Simulation summary

According to r²SCAN, TiCeGe₃ [P6₃/mmc, no. 194] has an atomic volume of 19.9 Å3/atom.
At the strained cells' stresses (r2SCAN) level, SnK [I4₁/acd, no. 142] shows a longitudinal elastic constant cl (input to AMSET) of 27 GPa.
At the r2SCAN+rVV10 level, PbNa₄Si₂Se₆ [C2, no. 5] shows an enthalpy of formation of -1.01 eV per atom.
According to r2SCAN+rVV10, GaZnAgS₃(001) surface [Cm, no. 8] has a surface energy σ of 0.65 J/m2.